Computed values

PET-OMat-S (machine-learned potential) gives SiGe in #194 an energy difference ΔE with respect to the Cm phase of 373.8 meV/atom.
GGA-PBE gives 3C-SiC in F-43m (remark: doubtful: it includes the strain energy of another functional's geometry) an energy difference ΔE with respect to the Cm phase of -267.3 meV/atom.
r²SCAN gives SiSn in #225 (remark: doubtful: it includes the strain energy of another functional's geometry) an energy difference ΔE with respect to the Cm phase of 297.5 meV/atom.
MACE-MPA-0 (machine-learned potential) predicts that rhombohedral cadmium metastannate has an energy difference ΔE with respect to the Cm phase of -125.0 meV/atom.
PBE+D3(BJ) predicts that Al2PAs in #115 (remark: doubtful: it includes the strain energy of another functional's geometry) has an energy difference ΔE with respect to the Cm phase of -0.46 meV/atom.
PET-OMAD-S+D3(BJ) (machine-learned potential) gives InAlSb2 in #160 an energy difference ΔE with respect to the Cm phase of 2.84 meV/atom.
GGA-PBEsol gives InAlN2 in #33 an energy difference ΔE with respect to the Cm phase of -77.94 meV/atom.
WC predicts that Zn2SSe in #160 (remark: doubtful: it includes the strain energy of another functional's geometry) has an energy difference ΔE with respect to the Cm phase of 5.58 meV/atom.
r²SCAN predicts that VNbO4 in #119 (remark: doubtful: it includes the strain energy of another functional's geometry) has an energy difference ΔE with respect to the Cm phase of 9.63 meV/atom.
SCAN gives MgZnO2 in #156 (remark: doubtful: it includes the strain energy of another functional's geometry) an energy difference ΔE with respect to the Cm phase of 0.84 meV/atom.
GGA-PBE predicts that MgCdTe2 in #122 has an energy difference ΔE with respect to the Cm phase of -2.52 meV/atom.
PET-MAD-S 1.6 (machine-learned potential) predicts that GaAlN2 in P3m1 has an energy difference ΔE with respect to the Cm phase of 0.02 meV/atom.
PBE+D3 predicts that CuAu-I ordered InGaAs2 in P-4m2 (remark: doubtful: it includes the strain energy of another functional's geometry) has an energy difference ΔE with respect to the Cm phase of -5.95 meV/atom.
DFT-LDA gives CuZr in Cmcm (remark: doubtful: it includes the strain energy of another functional's geometry) an energy difference ΔE with respect to the Cm phase of 5.08 meV/atom.
r²SCAN predicts that ZnSnO3 (zinc metastannate) in #161 (remark: doubtful: it includes the strain energy of another functional's geometry) has an energy difference ΔE with respect to the Cm phase of -198.3 meV/atom.
GGA-PBEsol predicts that Cd2SeTe in #160 has an energy difference ΔE with respect to the Cm phase of 0.58 meV/atom.